Formula; Symmetry; Method; Result
GdLuSeS; R3m; r2SCAN; bulk elastic modulus 90 GPa
MnCs2Cl5; Pnma, No. 62; r²SCAN+U; "largest atom-resolved magnetic moment 3.79 Bohr magnetons; μ0M 0.00 T; energy of the lowest non-ferromagnetic order relative to the ferromagnetic state -20 meV per magnetic atom"